Calculated properties

Within DFT-HSE06, $\mathrm{H_{i}}$ in PtI$_3$ [C2/c] is found to have a donor level (0/+) above E$_v$ of 0.98 eV and a donor level (0/+) below E$_c$ of 0.02 eV.
Within DFT-r2SCAN, $\mathrm{Al_{Ge}}$–$\mathrm{Y_{Ge}}$ in alpha-quartz GeO$_2$ (remark: Al_Ge–Y_Ge can rearrange into a lower defect; the host may rearrange around Al_Ge–Y_Ge(+2); Y_Ge can rearrange into a lower defect; the host may rearrange around Y_Ge(+2); a lower state of Y_Ge(+2) may be missing) is found to have a pair binding energy (isolated defects minus complex) for $\mathrm{Al_{Ge}}^{0}$ + $\mathrm{Y_{Ge}}^{2+}$ -> ($\mathrm{Al_{Ge}}$–$\mathrm{Y_{Ge}}$)$^{2+}$ of 0.34 eV.
Interstitial O next to interstitial O in beta-Si3N4 [P63/m] was studied in DFT-HSE06 (remark: O_i–O_i(-4) may not be converged; O_i–O_i can rearrange into a lower defect; the host may rearrange around O_i(-2)), where its pair binding energy (isolated defects minus complex) for Fermi energy at the conduction band edge equals -1.28 eV.
Within r2SCAN with HSE06 band edges, Zr on Y's site in Y(BH4)3 [Fm-3c] (remark: further charges may be stable) is found to have an unpaired electron count at charge +1 of 0.00, an unpaired electron count at charge 0 of 1 and an unpaired electron count at charge -1 of 2.
Within r2SCAN with HSE06 band edges, $\mathrm{Cl_{O}}$ in Bi$_2$TeO$_6$ [P2$_1$/c] (4e site (0.26, 0.78, 0.1)) is found to have a transition level (−/+) above E$_v$ of 2.98 eV and a transition level (−/+) below E$_c$ of 1.93 eV.
Within r2SCAN+rVV10, the (110) surface plane of Rb2HgSnTe4 [I-42m] (terminated by half a layer of Rb over Te, from the bulk band edges) is found to have an ionization energy of 3.42 eV.
Within DFT-HSE06, the (100) SrCaMo$_2$O$_8$ surface [I$\bar{4}$m2] (top layer 2 O, then SrCaMo$_2$O$_4$, from the bulk band edges) is found to have an ionization energy of 8.82 eV.
$\mathrm{Hg_{Se}}$ in HgRh$_2$Se$_4$ [Fd$\bar{3}$m] was studied in r2SCAN with HSE06 band edges (remark: further charges may be stable), where its unpaired electron count at charge +2 equals 0.00 and its unpaired electron count at charge +1 equals 1.